Calculated properties

Formula, Space group, Method, Remark, ΔH_mix relative to Li₂GeO₃ (Imm2) and Li₂GeS₃ (Imm2) [meV/atom]
Li2GeSO2, Cc, SG4, doubtful: it includes the strain energy of another functional's geometry, 96.38